DFT results

Compound; System; Functional; Remark; Infrared intensity (per cell, field normal to the surface) [km/mol]
hydroxylated (101) face of α-cristobalite SiO₂ with 4.9 OH nm⁻² present as single silanols; band of the Si-O stretch of OH bonded to Si and Zn (one mode per cell) at the reacting site before the step Zn-O-H* + HfCl4 → Zn-O-HfCl3* + HCl (earlier: ZnMe2 binds at O-H and loses Me as CH4, then H2O replaces the grafted group's Me with OH, releasing CH4), cell area 1.6 nm²; DFT-PBEsol; not checked against measurements; 26